Computed values

When wurtzite GaN with Sc on 16.7% of the cation sites (stress-free, one quasi-random Ga40Sc8N48 cell, uniform polarization reversal through the layered hexagonal structure) is calculated with PBEsol (remark: the same calculation in r2SCAN+rVV10 missed its lab check; real films switch at far lower fields), the E_c,int from the path's maximum slope, forward direction is 28.9 MV/cm and the E_c (intrinsic, max. path slope, backward) is 28.9 MV/cm.

When Hf0.5Zr0.5O2, polar orthorhombic phase (Pca21) ((001) layer under equibiaxial strain of -2%, one Hf16Zr16O64 special quasi-random cell, domain-wall-free switching with interchange of spacer and polar sublayers) is calculated with r2SCAN+rVV10 (remark: this method missed its lab check; real films switch at far lower fields), the E_c,int from the path's maximum slope, forward direction is 16.1 MV/cm and the E_c (intrinsic, max. path slope, backward) is 16.1 MV/cm.

We ran LDA on wz-AlN:Mg,Hf with 25% Mg and 25% Hf as percentages of all cation sites (0 GPa, one Al24Mg12Hf12N48 quasirandom supercell, spatially uniform +P to −P switching through P6_3/mmc) (remark: the same calculation in r2SCAN+rVV10 missed its lab check; real films switch at far lower fields) and found that its E_c,int from the path's maximum slope, forward direction is 3.6 MV/cm and its E_c (intrinsic, max. path slope, backward) is 4.5 MV/cm.

When polar orthorhombic (space group No. 29) HfO2 co-substituted with Y (6.25% of cation sites) and Sc (6.25% of cation sites) plus compensating O-site vacancies (3.12% of O sites) (zero stress, single Hf28Y2Sc2O62 SQS, homogeneous polarization switching via Pbcm, O ions crossing the cation planes) is calculated with r2SCAN (remark: the same calculation in r2SCAN+rVV10 missed its lab check; real films switch at far lower fields), the E_c,int from the path's maximum slope, forward direction is 21.2 MV/cm and the E_c (intrinsic, max. path slope, backward) is 23.2 MV/cm.

We ran LDA on Hf0.5Zr0.5O2 (Pca2₁) doped with Ge at 6.25% of the cation sublattice (Hf15Zr15Ge2O64 SQS (one configuration), (111) film strained biaxially by +1%, collective polarization reversal, o-t-o path) (remark: the same calculation in r2SCAN+rVV10 missed its lab check; the tetragonal structure is distorted; real films switch at far lower fields) and found that its E_c,int from the path's maximum slope, forward direction is 8.7 MV/cm and its E_c (intrinsic, max. path slope, backward) is 8.3 MV/cm.

We ran r2SCAN+rVV10 on Pca2₁ ZrO2 with 6.25% Sc on cation sites, compensated by vacancies on 1.56% of O sites (Zr30Sc2O63 SQS (one configuration), (111) film strained biaxially by +2%, collective polarization reversal, o-t-o path) (remark: this method missed its lab check; real films switch at far lower fields) and found that its E_c,int from the path's maximum slope, forward direction is 5.6 MV/cm and its E_c (intrinsic, max. path slope, backward) is 5.8 MV/cm.

We ran r2SCAN on o-Hf0.75Zr0.25O2 (Pca2₁, polar) with 3.12% of O sites vacant and uncompensated (stress-free, single Hf24Zr8O62 special quasirandom structure, collective polarization reversal through the nonpolar tetragonal intermediate) (remark: the same calculation in r2SCAN+rVV10 missed its lab check; real films switch at far lower fields) and found that its E_c,int from the path's maximum slope, forward direction is 15.3 MV/cm and its E_c (intrinsic, max. path slope, backward) is 15.7 MV/cm.

When wz-GaN:Li,Nb with 8.33% Li and 8.33% Nb as percentages of all cation sites (0 GPa, one Ga40Li4Nb4N48 quasirandom supercell, spatially uniform +P to −P switching through P6_3/mmc) is calculated with PBEsol (remark: the same calculation in r2SCAN+rVV10 missed its lab check; real films switch at far lower fields), the E_c,int from the path's maximum slope, forward direction is 24.5 MV/cm and the E_c (intrinsic, max. path slope, backward) is 24.3 MV/cm.

We ran PBEsol on polar orthorhombic (Pca21) ZrO2 with Si on 6.25% of the cation sites (stress-free, one quasi-random Zr30Si2O64 cell, uniform polarization reversal with the polar and spacer layers swapping roles) (remark: the same calculation in r2SCAN+rVV10 missed its lab check; real films switch at far lower fields) and found that its E_c,int from the path's maximum slope, forward direction is 18.5 MV/cm and its E_c (intrinsic, max. path slope, backward) is 7.0 MV/cm.

When polar orthorhombic (Pca21) ZrO2 with Y on 6.25% of the cation sites and compensating vacancies on 1.56% of the O sites ((111) film at 0% biaxial strain, one quasi-random Zr30Y2O63 cell, uniform polarization reversal with oxygen crossing the cation planes, through Pbcm) is calculated with LDA (remark: the same calculation in r2SCAN+rVV10 missed its lab check; real films switch at far lower fields), the E_c,int from the path's maximum slope, forward direction is 16.9 MV/cm and the E_c (intrinsic, max. path slope, backward) is 15.7 MV/cm.

We ran LDA on HfO2 (Pca2₁) doped with Ce at 6.25% of the cation sublattice ((111) layer under equibiaxial strain of -3%, one Hf30Ce2O64 special quasi-random cell, domain-wall-free switching with interchange of spacer and polar sublayers) (remark: the same calculation in r2SCAN+rVV10 missed its lab check; real films switch at far lower fields) and found that its E_c,int from the path's maximum slope, forward direction is 9.0 MV/cm and its E_c (intrinsic, max. path slope, backward) is 9.1 MV/cm.

When boron-doped wurtzite AlN (25% of cation sites) with dopants only in alternate basal planes (mechanically free, Al36B12N48 cell, homogeneous polarity inversion along the layered hexagonal pathway) is calculated with PBEsol (remark: the same calculation in r2SCAN+rVV10 missed its lab check; real films switch at far lower fields), the E_c,int from the path's maximum slope, forward direction is 66.6 MV/cm and the E_c (intrinsic, max. path slope, backward) is 62.6 MV/cm.

We ran r2SCAN+rVV10 on Hf0.5Zr0.5O2 (Pca2₁) doped with Ce at 6.25% of the cation sublattice ((001) film, +1% biaxial strain, Hf15Zr15Ce2O64 SQS cell, homogeneous polarization switching via Pbcm with O crossing the cation planes) (remark: this method missed its lab check; real films switch at far lower fields) and found that its E_c,int from the path's maximum slope, forward direction is 14.9 MV/cm and its E_c (intrinsic, max. path slope, backward) is 14.8 MV/cm.

We ran r2SCAN+rVV10 on Hf0.5Zr0.5O2 in the polar orthorhombic Pca2_1 structure with W replacing 12.5% of the cations and 6.25% of the cation sites left empty for charge compensation (stress-free boundary conditions, one quasirandom Zr14Hf12W4O64 simulation cell, whole-cell polarization switching that swaps polar and spacer layers) (remark: this method missed its lab check; the polar phase is strongly distorted; real films switch at far lower fields) and found that its E_c,int from the path's maximum slope, forward direction is 13.6 MV/cm and its E_c (intrinsic, max. path slope, backward) is 4.1 MV/cm.

We ran r2SCAN on polar orthorhombic (Pca21) ZrO2 with Al on 3.12% of the cation sites and Ta on 3.12% of the cation sites (stress-free, single Zr30AlTaO64 special quasirandom structure, collective polarization reversal through the nonpolar tetragonal intermediate) (remark: the same calculation in r2SCAN+rVV10 missed its lab check; real films switch at far lower fields) and found that its E_c,int from the path's maximum slope, forward direction is 6.9 MV/cm and its E_c (intrinsic, max. path slope, backward) is 8.9 MV/cm.

We ran r2SCAN on wurtzite ZnO with Ca on 4.17% of the cation sites (stress-free, one quasi-random Zn46Ca2O48 cell, uniform polarization reversal through the layered hexagonal structure) (remark: the same calculation in r2SCAN+rVV10 missed its lab check; real films switch at far lower fields) and found that its E_c,int from the path's maximum slope, forward direction is 18.0 MV/cm and its E_c (intrinsic, max. path slope, backward) is 18.0 MV/cm.

When Nd-doped wurtzite GaN with Nd on 8.33% of cation sites (0 GPa, one Ga44Nd4N48 quasirandom supercell, spatially uniform +P to −P switching through P6_3/mmc) is calculated with r2SCAN (remark: the same calculation in r2SCAN+rVV10 missed its lab check; real films switch at far lower fields), the E_c,int from the path's maximum slope, forward direction is 34.8 MV/cm and the E_c (intrinsic, max. path slope, backward) is 34.5 MV/cm.

When La-doped wurtzite Al0.75Sc0.25N with La on 16.7% of cation sites (biaxially strained (+2%) (0001) film, single Al28Sc12La8N48 SQS, coherent polarization reversal through the layered hexagonal phase) is calculated with r2SCAN (remark: the same calculation in r2SCAN+rVV10 missed its lab check; real films switch at far lower fields), the E_c,int from the path's maximum slope, forward direction is 21.4 MV/cm and the E_c (intrinsic, max. path slope, backward) is 22.8 MV/cm.

When Pca2₁ HfO2 with 3.12% Ca on cation sites, compensated by vacancies on 1.56% of O sites ((111) film, 0% biaxial strain, Hf31CaO63 SQS cell, homogeneous polarization switching via Pbcm with O crossing the cation planes) is calculated with r2SCAN+rVV10 (remark: this method missed its lab check; real films switch at far lower fields), the E_c,int from the path's maximum slope, forward direction is 19.5 MV/cm and the E_c (intrinsic, max. path slope, backward) is 18.3 MV/cm.

We ran PBEsol on magnesium-doped wurtzite ZnO (25% of cation sites) with dopants only in alternate basal planes (mechanically free, Zn36Mg12O48 cell, homogeneous polarity inversion along the layered hexagonal pathway) (remark: the same calculation in r2SCAN+rVV10 missed its lab check; real films switch at far lower fields) and found that its E_c,int from the path's maximum slope, forward direction is 14.7 MV/cm and its E_c (intrinsic, max. path slope, backward) is 14.8 MV/cm.

We ran LDA on Pca2₁ ZrO2 with 3.12% Sr on cation sites, compensated by vacancies on 1.56% of O sites ((111) layer under equibiaxial strain of -1%, one Zr31SrO63 special quasi-random cell, domain-wall-free switching with interchange of spacer and polar sublayers) (remark: the same calculation in r2SCAN+rVV10 missed its lab check; real films switch at far lower fields) and found that its E_c,int from the path's maximum slope, forward direction is 8.8 MV/cm and its E_c (intrinsic, max. path slope, backward) is 6.0 MV/cm.

We ran LDA on wz-GaN:Ca,Ta with 25% Ca and 12.5% Ta as percentages of all cation sites (0 GPa, one Ga30Ca12Ta6N48 quasirandom supercell, spatially uniform +P to −P switching through P6_3/mmc) (remark: the same calculation in r2SCAN+rVV10 missed its lab check; real films switch at far lower fields) and found that its E_c,int from the path's maximum slope, forward direction is 18.5 MV/cm and its E_c (intrinsic, max. path slope, backward) is 18.8 MV/cm.

When wurtzite AlN with Hf on 8.33% of the cation sites and C on 8.33% of the anion sites (stress-free, one quasi-random Al44Hf4C4N44 cell, uniform polarization reversal through the layered hexagonal structure) is calculated with LDA (remark: the same calculation in r2SCAN+rVV10 missed its lab check; real films switch at far lower fields), the E_c,int from the path's maximum slope, forward direction is 22.9 MV/cm and the E_c (intrinsic, max. path slope, backward) is 20.2 MV/cm.

When wurtzite AlN with B on 4.17% of the cation sites ((0001) film at +3% biaxial strain, one quasi-random Al46B2N48 cell, uniform polarization reversal through the layered hexagonal structure) is calculated with PBEsol (remark: the same calculation in r2SCAN+rVV10 missed its lab check; real films switch at far lower fields), the E_c,int from the path's maximum slope, forward direction is 22.9 MV/cm and the E_c (intrinsic, max. path slope, backward) is 22.9 MV/cm.

When ZrO2 (Pca2₁) doped with Ce at 6.25% of the cation sublattice ((001) layer under equibiaxial strain of -3%, one Zr30Ce2O64 special quasi-random cell, domain-wall-free switching with interchange of spacer and polar sublayers) is calculated with PBEsol (remark: the same calculation in r2SCAN+rVV10 missed its lab check; real films switch at far lower fields), the E_c,int from the path's maximum slope, forward direction is 8.9 MV/cm and the E_c (intrinsic, max. path slope, backward) is 8.8 MV/cm.

We ran LDA on polar orthorhombic HfO2 (No. 29) with Al on 6.25% of cation sites, filling adjacent cation planes perpendicular to the b axis one after another, and compensating vacancies on 1.56% of O sites (Pbcm-mediated uniform switching, O displaced through the metal planes, Hf30Al2O63 supercell, no external stress) (remark: the same calculation in r2SCAN+rVV10 missed its lab check; real films switch at far lower fields) and found that its E_c,int from the path's maximum slope, forward direction is 18.9 MV/cm and its E_c (intrinsic, max. path slope, backward) is 19.0 MV/cm.

When Sc-doped wurtzite GaN with Sc on 25% of cation sites (biaxially strained (+3%) (0001) film, single Ga36Sc12N48 SQS, coherent polarization reversal through the layered hexagonal phase) is calculated with r2SCAN+rVV10 (remark: this method missed its lab check; real films switch at far lower fields), the E_c,int from the path's maximum slope, forward direction is 20.8 MV/cm and the E_c (intrinsic, max. path slope, backward) is 20.6 MV/cm.

We ran PBEsol on Pca2₁ ZrO2 with 3.12% Sr on cation sites, compensated by vacancies on 1.56% of O sites (stress-free, single Zr31SrO63 special quasirandom structure, collective polarization reversal through the nonpolar tetragonal intermediate) (remark: the same calculation in r2SCAN+rVV10 missed its lab check; real films switch at far lower fields) and found that its E_c,int from the path's maximum slope, forward direction is 8.0 MV/cm and its E_c (intrinsic, max. path slope, backward) is 4.9 MV/cm.

We ran r2SCAN+rVV10 on Pca2₁ Hf0.5Zr0.5O2 with 6.25% Sc on cation sites, compensated by vacancies on 1.56% of O sites ((111) film, +2% biaxial strain, Hf15Zr15Sc2O63 SQS cell, homogeneous polarization switching via Pbcm with O crossing the cation planes) (remark: this method missed its lab check; real films switch at far lower fields) and found that its E_c,int from the path's maximum slope, forward direction is 17.3 MV/cm and its E_c (intrinsic, max. path slope, backward) is 17.4 MV/cm.

We ran r2SCAN+rVV10 on polar orthorhombic (Pca21) Hf0.5Zr0.5O2 with Al on 6.25% of the cation sites and compensating vacancies on 1.56% of the O sites ((001) film at -3% biaxial strain, one quasi-random Hf15Zr15Al2O63 cell, uniform polarization reversal with oxygen crossing the cation planes, through Pbcm) (remark: this method missed its lab check; real films switch at far lower fields) and found that its E_c,int from the path's maximum slope, forward direction is 15.6 MV/cm and its E_c (intrinsic, max. path slope, backward) is 11.2 MV/cm.

We ran LDA on wurtzite GaN with Lu on 16.7% of the cation sites ((0001) film at -1% biaxial strain, one quasi-random Ga40Lu8N48 cell, uniform polarization reversal through the layered hexagonal structure) (remark: the same calculation in r2SCAN+rVV10 missed its lab check; real films switch at far lower fields) and found that its E_c,int from the path's maximum slope, forward direction is 39.9 MV/cm and its E_c (intrinsic, max. path slope, backward) is 40.5 MV/cm.

When wurtzite GaN with B on 4.17% of the cation sites ((0001) film at -1% biaxial strain, one quasi-random Ga46B2N48 cell, uniform polarization reversal through the layered hexagonal structure) is calculated with r2SCAN (remark: the same calculation in r2SCAN+rVV10 missed its lab check; real films switch at far lower fields), the E_c,int from the path's maximum slope, forward direction is 42.7 MV/cm and the E_c (intrinsic, max. path slope, backward) is 42.7 MV/cm.